First-principles data

β-trisilicon tetranitride, Ta-for-Si substitution, spin magnetic moments of 1 and 0 μB in charge states -2 and -3, respectively by DD-r2SCAN (remark: such values missed their lab check) => vertical photoionization energy for electron emission from charge state -3 2.60 eV, vertical emission energy for radiative hole capture at charge state -3 4.35 eV
adsorbate-free Co(0001) surface, ordered monolayer of the alkyne C6H10 (R-C≡CH → RCC* + ½ H2, R = butyl), packing density 3.81 molecules/nm², 1 per supercell by optB88-vdW on rev-vdW-DF2 geometries (remark: not checked against measurements; noisy by about 0.05 eV) => bare-substrate work function 5.23 eV
BF adsorbed on the Mo (111) facet by rev-vdW-DF2 (remark: this method missed its lab check) => formation energy E_f with respect to gaseous BH₃, HF and H₂ -2.56 eV
decomposition of SiI₂OCH(CH₃)₂* into CH₃CH(CH₃)O* + SiI₂* on the Si-terminated (021) facet of TiSi₂ in the C49 structure (cell axes a < c < b) by optB88-vdW//rev-vdW-DF2 (remark: the same calculation in rev-vdW-DF2 missed its lab check) => ETS − EIS, with the adsorbed reactant as initial state 0.40 eV
non-crystalline Ga-Zn oxide of metal composition Ga:Zn = 1:5, O atom (bonded to 1 Ga and 2 Zn; 3.12 Å from the defect) at an O vacancy holding two H (charge +2; as one H on metal and a hydroxyl; the missing O was bonded to 4 Zn; nearest metals Zn at 2.1 Å, Zn at 2.2 Å, Zn at 2.3 Å, Zn at 2.8 Å and Zn at 3.7 Å) by HSE06 on r2SCAN geometries (remark: such values missed their lab check; a learned potential made the glass) => oxygen-17 quadrupolar coupling C_Q 4.17 MHz
amorphous In-Ga-Zn-O (In:Ga:Zn = 10:1:1), Ga atom (bonded to 4 O at 1.81 to 1.88 Å), pristine, quenched model 4 by r2SCAN with semicore states (remark: such values missed their lab check; a learned potential made the glass) => ⁷¹Ga quadrupole coupling C_Q (eQV_zz/h) 16.1 MHz
elementary step CH₃CH₂NHCH₃* + * → CH₃CHNHCH₃* + H* on Ru(10-15) by harmonic transition-state theory on rev-vdW-DF2 (remark: this method missed its lab check on barriers) => log10 kf(200 °C) in s⁻¹ 9.4, log10 kf(300 °C) in s⁻¹ 10.0, log10 kf(400 °C) in s⁻¹ 10.4, log10 of the reverse reaction rate per site in s⁻¹ at unit coverages and 300 °C 5.3, log10 of the reactive sticking probability at 300 °C 0.0
gas-phase dissociative electron attachment e⁻ + GeH2(iBu) → GeH(iBu) + H⁻ by ωB97M-V//ωB97X-D3(BJ) (remark: not checked against measurements) => 0 K thermochemical threshold energy 1.55 eV
Co_n cluster (n = 4) adsorbed on a 1T-phase PtSe₂ monolayer, lowest-energy structure found, unreacted with the surface by r2SCAN+rVV10 (remark: this method missed its lab check; rests on an intact structure that is metastable against reacting with the surface; the heaped form may be barely stable, or a saddle; the reference is hcp Co, though this method puts fcc lower) => formation energy per metal atom (reference: bulk metal) 2.06 eV
4-layer stack of MoSi2N4 in AbBcBbA BcCaCcB CaAbAaC AbBcBbA stacking, atomic planes listed from the bottom, A/B/C for anions and a/b/c for cations by optB86b-vdW (remark: not checked against measurements) => Δz between the facing atomic planes of layers 1 and 2 (bottom layer = 1) 2.986 Å, Δz between the facing atomic planes of layers 2 and 3 (bottom layer = 1) 2.984 Å, Δz between the facing atomic planes of layers 3 and 4 (bottom layer = 1) 2.986 Å
gaseous MoCp2Me2⁻, doublet, anion of: bis(cyclopentadienyl)dimethylmolybdenum by ωB97X-D3(BJ) => zero-point energy EZP 6.502 eV
the Σ21 (4-21)[11-2] symmetric tilt grain boundary in fcc Au by r2SCAN (remark: this method missed its lab check) => grain boundary energy per unit area 0.375 J/m2, excess volume divided by interface area, δV 0.32 Å